DFT results

Q: What does r²SCAN give for CaMnNb2N4 (Cmcm)?
A: The mean Bader basin volume (Ca) is 11.2 Å³, the mean Bader basin volume (Mn) is 8.9 Å³, the mean Bader basin volume (Nb) is 11.0 Å³ and the mean Bader basin volume (N) is 12.5 Å³.

Task: estimate the r²SCAN result for AuO (I41/a).
Answer: formation energy -0.1 eV/atom